r²SCAN on HSE06 geometries gives Al on Zr's site next to Sc on Hf's site in HfZrO4 (Pc) (polar orthorhombic phase, Hf and Zr in alternate (001) planes, charge -1, spin 1/2, about C1 symmetry, nucleus: Zr with 7 O at 2.03 to 2.31 Å, 4.72 Å from the atom with the most spin) (remark: this charge is never the stable one) an e²qQ/h (⁹¹Zr) of 23.5 MHz and a spin density integrated over the atom's Voronoi cell of 0.001 electrons. HSE06 gives a Mg dopant on a Zr site adjacent to a N dopant on an O site (Mg_Zr–N_O) in monoclinic zirconium(IV) oxide (P21/c) (charge 0, spin 1/2, on the O site with 3 Zr at a mean 2.09 Å, about C1 symmetry, nucleus: Zr with 7 O at 2.06 to 2.28 Å, 3.02 Å from the atom with the most spin) an e²qQ/h (⁹¹Zr) of 34.4 MHz, an electric field gradient asymmetry parameter of 0.43, a spin density integrated over the atom's Voronoi cell of 0.008 electrons, a s contribution to the site's PAW-sphere spin magnetisation of 0.003 electrons, a p-projected spin magnetization within the atom's PAW sphere of 0.001 electrons and a Nd↑ − Nd↓ in the atom's PAW sphere of 0.005 electrons. HSE06 gives a Sr dopant on a Hf site adjacent to a Zr dopant on a Hf site (Sr_Hf–Zr_Hf) in monoclinic hafnium(IV) oxide (charge -1, spin 1/2, about C1 symmetry, nucleus: Zr with 7 O at 1.94 to 2.29 Å, part of the defect, 3.84 Å from the atom with the most spin) an e²qQ/h (⁹¹Zr) of 37.0 MHz, an electric field gradient asymmetry parameter of 0.72 and a spin density integrated over the atom's Voronoi cell of 0.000 electrons.